First-principles data

| compound | system | functional | remark | decadic logarithm of the forward rate coefficient in s⁻¹ at 200 °C | decadic logarithm of the forward rate coefficient in s⁻¹ at 300 °C | decadic logarithm of the forward rate coefficient in s⁻¹ at 400 °C | lg(k_rev/s⁻¹) at 300 °C, site-normalised, unit coverages |
|---|---|---|---|---|---|---|---|
| decomposition of surface-bound SiI₂N(CH₃)₂ to surface-bound N(CH₃)₂ and SiI₂ on silicon-terminated TaSi₂(101̄2) | - | harmonic transition-state theory on r2SCAN+rVV10//rev-vdW-DF2 | the same calculation in rev-vdW-DF2 missed its lab check on barriers | 6.2 | 7.4 | 8.3 | 7.2 |
| reaction chain-C6* → CCCCC* + C* on Al-terminated γ-TiAl(110) | chain-C6: a chain of bare carbon atoms | harmonic transition-state theory on r2SCAN+rVV10//rev-vdW-DF2 | the same calculation in rev-vdW-DF2 missed its lab check on barriers; the surface itself rearranges; a much lower path may exist; the slab's lower magnetic state isn't used | -2.8 | 0.0 | 2.0 | -3.7 |
| Pt(CH₃)(CO)₂* → Pt(CO)₂* + CH₃* reaction on silicon-terminated PtSi(011) (axes b < a < c) | - | harmonic transition-state theory on rev-vdW-DF2 | this method missed its lab check on barriers | 11.9 | 12.1 | 12.2 | -2.9 |
| MoOCl₂(ads) → MoOCl(ads) + Cl(ads) on Si-terminated tetragonal MoSi₂(112) | - | harmonic transition-state theory on rev-vdW-DF2 | this method missed its lab check on barriers | 11.3 | 11.5 | 11.7 | 4.5 |